With DFT-r2SCAN, we obtain for C substituting for N (next to 4 Cr, 1 Mo and 1 Ta) in TaMo2CrN2 (space group P4mm) (1 in 8) an electronic density of states near the Fermi level (within about 0.4 eV) of 0.381 states/eV per atom, a spin polarization P close to the Fermi level of 6.15 %, a net spin magnetisation per cell of 7.911 μB and a maximum local spin moment of 2.312 μB.

With DFT (LDA), we obtain for Ta2W2Se7Te (space group Pm) an electronic density of states near the Fermi level (within about 0.4 eV) of 0.495 states/eV per atom.

With DFT (LDA), we obtain for monoclinic Pd6Se7Cl (space group P2_1/m, monoclinic) (intermediate defect pair) (remark: doubtful: it includes the strain energy of another functional's geometry) an E(pair) − E(isolated defects) of 0.103 eV.

With DFT-PBEsol, we obtain for a substitutional vanadium impurity at the zinc site in orthorhombic CZGS (substitution level 1/4) a net spin magnetisation per cell of 2.915 μB and a maximum local spin moment of 1.963 μB.

Calculations on Hg4ZnSe4Te (space group Imm2) with DFT-PBEsol yield a lowest zone-centre optic mode frequency (negative when imaginary) of 18.97 cm⁻¹.

With DFT-PBEsol, we obtain for a (110) film of Ga2PAs (about 10 Å thick) an ionization energy of 4.8 eV.

With DFT-HSE06, we obtain for a substitutional iridium impurity at the cobalt site (Ir_Co) (next to 4 Al and 4 Co) in cubic Co3Al (space group Fm-3m, cubic) (substitution level 1/24) an electronic density of states near the Fermi level (within about 0.4 eV) of 0.400 states/eV per atom, a spin polarization P close to the Fermi level of -44.56 %, a net spin magnetisation per cell of 41.7 μB and a maximum local spin moment of 2.330 μB.

With DFT-PBEsol, we obtain for monoclinic Cu2ZnGeTe3Se (space group Cm, monoclinic) an E_form of -0.2 eV per atom.

With BLYP, we obtain for a substitutional lithium impurity at the silicon site (Li_Si) in thortveitite-type yttrium pyrosilicate (substitution level 1/6) a net spin magnetisation per cell of 3 μB and a maximum local spin moment of 0.626 μB.

Calculations on the (11-20) facet of hexagonal Ti4C2SbP (space group P-6m2, hexagonal) (7.9 Å thick) with DFT-HSE06 (remark: doubtful: it includes the strain energy of another functional's geometry) yield a surface energy γ of 2.0 J m-2.

With DFT-r2SCAN, we obtain for a substitutional manganese impurity at the copper site (Mn_Cu) (site 3 of 3) in monoclinic Pt6Cu5Al (space group C2/m, monoclinic) (substitution level 1/15) a length of lattice vector a of 3.951 Å, a unit-cell edge length b of 11.83 Å, a c-axis lattice parameter of 6.990 Å, an average of the 12 shortest interatomic distances from the doping site of 2.694 Å and a relative change in volume per atom of 0.530 %.

With DFT-r2SCAN, we obtain for a neutral argon interstitial (Ar_i) in trigonal AuAg (space group P-3m1, trigonal) (cell size N_atoms = 36) a maximum host-atom displacement Δr_max of 0.477 Å.

Calculations on monoclinic Co2PtNi3Al6 (space group P2/m, monoclinic) with PET-OMat-S (machine-learned potential) yield an E_form of -0.7 eV per atom.

Calculations on Po (space group Pm-3m) with DFT-r2SCAN yield an electronic density of states near the Fermi level (within about 0.2 eV) of 0.557 states/eV per atom and a mean carrier speed at the Fermi energy of 16.96 10⁵ m/s.

Calculations on hexagonal RbAmCO5 (space group P6_3/mmc, hexagonal) with DFT-PBEsol yield a maximum local spin moment of 3.326 μB.

With DFT-HSE06, we obtain for the (110) facet of cubic WMn2Si (space group Fm-3m, cubic) (10.1 Å thick) an electronic density of states near the Fermi level (within about 0.2 eV) of 0.220 states/eV per atom, a spin polarization P close to the Fermi level of -1.00 % and a maximum local spin moment of 3.233 μB.

Calculations on a neutral selenium monovacancy (V_Se) (site 1 of 2) in monoclinic Zn4S3Se (space group Cm, monoclinic) (32-atom cell, chemical potentials of the pure elements) with PET-OMAD-S+D3(BJ) (machine-learned potential) yield an E_f of 3.2 eV.

With DFT-PBEsol, we obtain for CrN (space group I4/m) an electronic density of states near the Fermi level (within about 0.4 eV) of 0.714 states/eV per atom.

Calculations on tetragonal WRhNi6 (space group I4/mmm, tetragonal) with DFT-r2SCAN (remark: doubtful: it includes the strain energy of another functional's geometry) yield an E_form of 0.0 eV per atom.

Calculations on the (110) facet of cubic LaYInGa (space group F-43m, cubic) (5.3 Å thick) with r2SCAN+SOC yield a surface energy γ of 0.9 J m-2.

With DFT-r2SCAN, we obtain for C substituting for N (next to 3 Nb and 3 Zr) in Zr2TaNb3N6 (space group Pm) (1 in 12) an electronic density of states near the Fermi level (within about 0.4 eV) of 0.332 states/eV per atom.

Calculations on the (100) facet of monoclinic La2Rh2In3 (space group C2/m, monoclinic) (4.7 Å thick) with N12 yield an electronic density of states near the Fermi level (within about 0.2 eV) of 0.924 states/eV per atom.

With DFT-r2SCAN, we obtain for BaIr8P4 (space group I4/m) an electronic density of states near the Fermi level (within about 0.4 eV) of 0.387 states/eV per atom.

Calculations on the (101) surface of Ti4FeZn (space group P4/mmm) (11.3 Å film) with DFT-PBEsol yield a surface energy γ of 2.3 J m-2.

With DFT-r2SCAN, we obtain for Br substituting for Te (5-fold site) in La4Te7 (space group Cmm2) (1 in 21) (remark: doubtful) a substitution energy E_sub of -0.5 eV.

With DFT-r2SCAN, we obtain for orthorhombic La5Ru2Au (space group Fmmm, orthorhombic) an electronic density of states near the Fermi level (within about 0.4 eV) of 0.886 states/eV per atom.

With DFT-r2SCAN, we obtain for neutral tin on the yttrium site (Sn_Y) in tetragonal MgYSn2 (space group P4/mmm, tetragonal) (cell size N_atoms = 32) an electronic density of states near the Fermi level (within about 0.4 eV) of 0.438 states/eV per atom.

With DFT-HSE06, we obtain for the (110) facet of monoclinic W5Mo (space group C2/m, monoclinic) (6.0 Å thick) (remark: doubtful: it includes the strain energy of another functional's geometry) a surface energy γ of 4.3 J m-2.

With DFT-HSE06, we obtain for monoclinic Hf3TiC2N2 (space group C2/m, monoclinic) an electronic density of states near the Fermi level (within about 0.4 eV) of 0.203 states/eV per atom.

With DFT-r2SCAN, we obtain for a neutral lanthanum interstitial (La_i) in trigonal LaNiO6At (space group P312, trigonal) (cell size N_atoms = 27) a net spin magnetisation per cell of 3 μB and a maximum local spin moment of 0.876 μB.

Calculations on a substitutional phosphorus impurity at the oxygen site (P_O) in wurtzite beryllia (4.17% P doping) with TPSS yield a net spin magnetisation per cell of 1 μB and a maximum local spin moment of 0.328 μB.

Calculations on monoclinic Fe3WB4 (space group Pc, monoclinic) with DFT-r2SCAN yield an atomic volume of 9 Å³/atom.